Calculated properties

AlB2-type TaB2 (space group P6/mmm), Ce substitutional on Ta (Ce(Ta)), 25% Ce-doped
functional: DFT (LDA)
density of states within about 0.4 eV of the Fermi level: 0.419 states/eV per atom

Ge2Si5C (space group P3m1)
functional: DFT (r2SCAN)
density of states within about 0.4 eV of the Fermi level: 0.071 states/eV per atom